ωB97M-V//r2SCAN+rVV10 gives EtNH2 adsorbed on amorphous SiO2 with 4.1 OH per nm² (intact molecule, surface coverage 0.69 nm^-2) (remark: the same calculation in r2SCAN+rVV10 missed its lab check; one small patch, and a learned potential made the glass; the surface is metastable, as it has a lower form) an adsorption energy, negative when adsorption is favourable of -1.03 eV.